First-principles data

Crystal	System	Method	Remark	Thermodynamic transition level ε(0/-1) relative to the valence band maximum of amorphous InGaZnO₄ [eV]	CTL (0/-1) depth below the a-InGaZnO₄ CBM [eV]	Thermodynamic transition level ε(0/-1) relative to the valence band maximum of amorphous SiO₂ [eV]	CTL (0/-1) depth below the a-SiO₂ CBM [eV]
H_i near the a-SiO₂/a-InGaZnO₄ interface	1.9 Å deep in the amorphous InGaZnO₄ measured from interface #2, number of bonds: 1 to O for charge +1 e, 1 to Zn for charge -1 e	HSE06 hybrid DFT	one site in one model; a metastable level; the glass itself may hold the carrier; the H stays a proton, with its electrons on the stack's own atoms; this method missed its lab check	2.62	0.00	3.79	3.69